Computed values

F_i defect in amorphous In-Ga oxide, cation ratio In:Ga = 1:1 (site where it relaxes to a fluoride ion in charge state -1, F coordinated to two In atoms at 2.16 and 2.18 Å, EF at the CBM, relative to ½F2) was studied in HISS (remark: a learned potential made the glass; not checked against measurements; one site in one model; includes a lasting rearrangement of the glass), where its formation energy at charge -1 equals -3.71 eV.
Within optB88-vdW//rev-vdW-DF2, SiCH3 adsorbed on Si-terminated ZrSi2(021) (axes c < a < b) (remark: the same calculation in rev-vdW-DF2 missed its lab check) is found to have a ΔEf (vs. CH4(g), SiH4(g), H2(g)) of -0.45 eV.